{"formula": "titanium niobium molybdenum nitride Ti₄Nb₃MoN₄", "sg": "I4mm", "xc": "BEEF-vdW", "formation enthalpy [eV/atom]": -0.98}
{"formula": "VB2", "sg": "R-3m", "xc": "PET-OMat-S (machine-learned potential)", "formation enthalpy [eV/atom]": -0.61, "measured": "VB2 (hexagonal, P6/mmm): formation enthalpy = -203.9 kJ/mol"}
{"formula": "CsLiH₄N₂", "sg": "Pm", "xc": "rMS-RPBEl", "remark": "doubtful: it includes the strain energy of another functional's geometry", "formation enthalpy [eV/atom]": -0.22}
{"formula": "Mg-Ti-Pd compound MgTi₂Pd₃", "sg": "P4/mmm", "xc": "SOGGA", "formation enthalpy [eV/atom]": -0.58}
{"formula": "Cs₄RbAgO₂Te", "sg": "P4/mmm", "xc": "MACE-MPA-0 (machine-learned potential)", "formation enthalpy [eV/atom]": -1.02}
{"formula": "ScBiSe2Cl2", "sg": "Cm", "xc": "MACE-MPA-0+D3(BJ) (machine-learned potential)", "formation enthalpy [eV/atom]": -1.40}
{"formula": "Li-La-Sc-Cd compound LiLaScCd", "sg": "F-43m", "xc": "HSE06", "formation enthalpy [eV/atom]": -0.12}
{"formula": "Pd-Ni-Ga compound PdNiGa", "sg": "P4/nmm", "xc": "HSE06", "formation enthalpy [eV/atom]": -0.55}